Calculations on the (110) surface plane of CsCl-type CdLu (Pm-3m, No. 221) (15.3 Å film) with r²SCAN yield a surface energy σ of 1.18 J m⁻².
Calculations on the (100) surface of YPd2Sn2 (P4/nmm) (6.6 Å film) with r²SCAN yield a DOS near E<sub>F</sub> (about ±0.2 eV) of 0.593 states/eV per atom.
Calculations on the (110) surface of Ti3VCo4 (P4/mmm) (6.2 Å film) with SevenNet-0 (machine-learned potential) yield a surface energy σ of 1.42 J m⁻².
With r2SCAN+SOC, we obtain for Se substituting for C in V4AlC2 (Cmcm) (1 in 12) a DOS near E<sub>F</sub> (about ±0.4 eV) of 0.633 states/eV per atom.
Calculations on Pd substituting for Pt (site 2 of 4) in Ca2HfPt7P3 (F222) (1 in 14) with HSE06 yield a substitution energy E<sub>sub</sub> of 0.24 eV.
With r²SCAN, we obtain for a S<sub>As</sub> center (next to 4 Al) in trigonal Al<sub>2</sub>GaAsSb<sub>2</sub> (P3m1, No. 156) (1 in 8) (remark: doubtful) a net spin magnetic moment per cell of 0.332 μB and a max. atomic spin moment m<sub>s</sub> of 0.018 μB.
With PBEsol, we obtain for MnFe3 (P63/mmc) (remark: doubtful) a magnetic moment per atom of 0.11 μ_B/atom.
Calculations on TaSnS4 (P21/m) with rev-vdW-DF2 (remark: doubtful: it includes the strain energy of another functional's geometry) yield an E<sub>form</sub> of -0.79 eV/atom.
With r²SCAN, we obtain for a Li<sub>Al</sub> center in B2 rhodium aluminide (1 in 16) a DOS near E<sub>F</sub> (about ±0.4 eV) of 0.179 states/eV per atom.
With optB88-vdW, we obtain for the (11-20) surface plane of trigonal Al<sub>6</sub>Cu<sub>2</sub>Ru (P-3m1, No. 164) (8.1 Å film) a DOS near E<sub>F</sub> (about ±0.2 eV) of 0.458 states/eV per atom.
Calculations on ullmannite-type IrSbSe (P213) with HSE12 yield a calculated E<sub>gap</sub> of 2.18 eV.
Calculations on the (11-20) surface of HgSnBi2 (R-3m) (4.4 Å film) with PBEsol yield a DOS near E<sub>F</sub> (about ±0.2 eV) of 0.174 states/eV per atom.